DFT results

| Formula | Space group | System | Method | Remark | Electron affinity (EA) [eV] | lab value |
|---|---|---|---|---|---|---|
| Hf2SnSe6 | - | neutral Se-on-Sn antisite defect (Se_{Sn}) in a sheet, 36-atom cell | r²SCAN | - | 5.40 | - |
| NaCdSbS3(001) slab | C2/c, #15 | 16.5 Å film | LDA | - | 3.08 | - |
| BaCuAs(110) slab | I41md, #109 | 6.2 Å film | GGA-PBEsol | - | 2.48 | - |
| SrTiO3(10-11) slab | R-3, #148 | 17.8 Å film | r²SCAN | - | 0.69 | SrTiO3 (Pm-3m): electron affinity 3.9 eV |
| InSbSeTe2 | R-3m, #166 | two-dimensional structure, 1 layer | PBEsol+D3 | doubtful | 4.84 | - |
| HfTi2VO8(001) slab | Immm, #71 | 9.9 Å film | r²SCAN | - | 5.70 | - |
| BeCd2SeTe2(100) slab | I-4m2, #119 | 10.6 Å film | rev-vdW-DF2 | - | 4.11 | - |
| InAl3Sb4(010) slab | Cm, #8 | 4.4 Å film | LDA | - | 3.70 | - |
| BeZnTe2(110) slab | I-42d, #122 | 10.3 Å film | GGA-PBEsol | - | 3.57 | - |
| Si3Ge2Sn(100) slab | I-4m2, #119 | 8.0 Å film, hydrogen-capped | GGA-PBEsol | - | 3.62 | - |
| ZrICl | C2/m | sheet, 2 layers | mBEEF | - | 3.70 | - |
| KNOF2 | Pnma | (100) surface, 3.4 Å film | r²SCAN | - | 2.63 | - |
| vacancy-ordered double perovskite Cs2SnBr6(111) slab | Fm-3m, #225 | 6.2 Å film | LDA | - | 4.85 | - |
| GaAl4PAs4(010) slab | Cm, #8 | 8.0 Å film | GGA-PBEsol | - | 4.28 | - |
| MgCd2SSe2(010) slab | Cmc21, #36 | 10.9 Å film | r²SCAN | - | 4.01 | - |
| chalcopyrite InGaSb2(110) slab | - | 13.4 Å film | HSE03 | - | 3.82 | - |